| formula | space group | theory | modulus of elasticity in shear [GPa] | modulus of elasticity in tension [GPa] |
|---|---|---|---|---|
| Ba3Gd2O5(O2) | C2/m, #12 | r2SCAN | 35 | 91 |
| Bi2SbSe4 | C2/m, #12 | r2SCAN+rVV10 | 10 | 27 |
| NbMo | Pm-3m | r2SCAN | 77 | 207 |
| L10 NiPt | - | r2SCAN | 100 | 263 |